{"formula": "In4NAs3", "sg": "Amm2", "xc": "r2SCAN+SOC", "computed electronic band gap [eV]": 0.00}
{"formula": "Bi2CdZn3P2N8", "sg": "P1", "xc": "HSE06 hybrid DFT", "computed electronic band gap [eV]": 2.06}
{"formula": "HfSeH2", "sg": "R3m", "xc": "DFT-LDA", "G_VRH [GPa]": 80.36, "VRH-averaged elastic modulus E [GPa]": 198.9, "stiffness matrix element C11 [GPa]": 259.1, "stiffness matrix element C12 [GPa]": 79.33, "stiffness matrix element C13 [GPa]": 44.37}
{"formula": "ordered GaTe0.5S0.5", "sg": "R3m", "case": "under 1 GPa pressure", "xc": "HSE06+D3(BJ)", "computed electronic band gap [eV]": 1.16}
{"formula": "calcium zirconium nitride (CaZrN2)", "sg": "R-3m", "case": "under 4.5 GPa pressure", "xc": "PET-OMat-S (machine-learned potential)", "average lattice thermal conductivity at room temperature [W/mK]": 13.48, "κ_lat ⊥ c at room temperature [W/mK]": 15.30, "lattice thermal conductivity in the c direction at room temperature [W/mK]": 9.823, "average κL at room temperature (isotopically pure) [W/mK]": 13.87}
{"formula": "Mo2NiRh intermetallic", "sg": "Pmm2", "xc": "DFT (PBEsol)", "formation energy [eV per atom]": -0.12}
{"formula": "barium magnesium arsenide (Ba3Mg2As4)", "sg": "C2/m", "case": "under 4.5 GPa pressure", "xc": "r2SCAN meta-GGA", "V/N [Å³ per atom]": 27.3}
{"formula": "Ag2BaSiS2Te2", "sg": "C2", "xc": "MS2", "remark": "doubtful: it includes the strain energy of another functional's geometry", "formation energy [eV per atom]": -0.71}